Computed values

BeLiO4Sb (#62) by the RPA on formation and cohesion (on r2SCAN's orbitals) → E_f (RPA) -2.19 eV per atom, RPA atomization energy per atom 4.65 eV per atom
Be4C2NSc (#160) by the RPA on formation and cohesion (on r2SCAN's orbitals) → E_f (RPA) -0.75 eV per atom, RPA atomization energy per atom 5.21 eV per atom
AlAs4GaIn2 (#82) by the RPA on formation and cohesion (on r2SCAN's orbitals) (remark: from fcc In and grey As) → E_f (RPA) -0.43 eV per atom
Rh2FeAl (I4/mmm) by the RPA on formation and cohesion (on r2SCAN's orbitals) → E_f (RPA) -0.68 eV per atom, RPA atomization energy per atom 5.37 eV per atom
aluminum monoxycarbide (#33) by the RPA on formation and cohesion (on r2SCAN's orbitals) → E_f (RPA) -1.52 eV per atom, RPA atomization energy per atom 5.52 eV per atom
In4LaY (#44) by the RPA on formation and cohesion (on r2SCAN's orbitals) (remark: from fcc In) → E_f (RPA) -0.54 eV per atom
ZrIrSb (F-43m) by the RPA on formation and cohesion (on r2SCAN's orbitals) (remark: from hcp Zr) → E_f (RPA) -1.04 eV per atom
Sn2SrZn2 (#11) by the RPA on formation and cohesion (on r2SCAN's orbitals) (remark: from white Sn) → E_f (RPA) -0.43 eV per atom
SnY (#63) by the RPA on formation and cohesion (on r2SCAN's orbitals) (remark: from white Sn) → E_f (RPA) -0.90 eV per atom